DFT results

α-cristobalite SiO2(101) surface with 4.9 single silanol groups per nm², Br atom (bonded to In; accepting an H bond from O; one of 3 alike) of intact adsorbed InBr3, adsorbed at an areal density of 0.61/nm² by r2SCAN on r2SCAN+rVV10 geometries → ground-state QTAIM charge of Br -0.52 e, net Bader charge of the core-ionized bromine atom, core-hole charge included 0.16 e, adsorbate Bader electron gain in the core-hole state (overstates charge transfer) 0.09, CLS_max − CLS_min for Br 3d5/2 over like atoms (initial state) 0.30 eV
bare TiN(100), Br atom (bonded to Ti of the surface) of reacted SiBr4 (split into Br3Si (on Ti) and Br (on Ti)), coverage 0.86 per nm² by r2SCAN on r2SCAN+rVV10 geometries (remark: other products may be lower) → ground-state QTAIM charge of Br -0.65 e, net Bader charge of the core-ionized bromine atom, core-hole charge included 0.00 e, adsorbate Bader electron gain in the core-hole state (overstates charge transfer) 0.45